rVV10 gives CuIn2O4 in Fd-3m a heat of formation of -1.28 eV per atom.

RPBE predicts that MgGeSi2P4 in I-4 (remark: doubtful: it includes the strain energy of another functional's geometry) has a heat of formation of -0.14 eV per atom.

DFT (LDA) predicts that PtTl2 in I4/mcm has a heat of formation of -0.10 eV per atom.

DFT-PBEsol gives HfMoN2 in P-6m2 a heat of formation of -1.12 eV per atom.

DFT-PBEsol gives Mn4FeNiB4 in C2/m a heat of formation of -0.38 eV per atom.

DFT (r2SCAN) predicts that HfTaSi2O8 in C2/m (remark: doubtful: it includes the strain energy of another functional's geometry) has a heat of formation of -2.97 eV per atom.

DFT-PBEsol gives Mg5S2Se2Te in I4mm a heat of formation of -1.21 eV per atom.

DFT-PBE predicts that marcasite-type ruthenium diarsenide in Pnnm has a heat of formation of -0.37 eV per atom.

SCAN gives Ta2Te in P4/nmm (remark: doubtful: it includes the strain energy of another functional's geometry) a heat of formation of -0.20 eV per atom.

DFT-PBE gives HfCrC2 in P4/mmm (remark: not the ground state; doubtful: the cell isn't fully relaxed) a heat of formation of -0.18 eV per atom.

DFT (r2SCAN) predicts that W2TeS6O3 in Cmmm (remark: doubtful: it includes the strain energy of another functional's geometry) has a heat of formation of -0.46 eV per atom.

DFT-PBEsol gives PtNi4Zn5 in C2/m a heat of formation of -0.33 eV per atom.